DFT results

- interstitial Ir in amorphous Al2SiO5, q = 0, ensemble mean over amorphous models, lowest-energy site in each: r2SCAN (remark: this method missed its lab check; a learned potential made the glass) distance from Ir to its nearest neighbor 2.01 Å
- interstitial Ir in amorphous MgSiO3, q = +2, ensemble mean over amorphous models, lowest-energy site in each: r2SCAN (remark: this method missed its lab check; a learned potential made the glass) distance from Ir to its nearest neighbor 1.99 Å